First-principles data

compound & space group & theory & result \\
\hline
cubic Zr$_3$Al$_2$O & #213 & DFT-r2SCAN & reflectance at a wavelength of 450 nm 50 %; reflectance at a wavelength of 550 nm 51 %; reflectance at a wavelength of 633 nm 52 %; reflectance at a wavelength of 650 nm 53 % \\
cubic Ca$_3$AgO & #221 & DFT-r2SCAN & incompressibility 53 GPa \\